1. IrPbBaGe2 (#107): LDA formation energy -0.5 eV per atom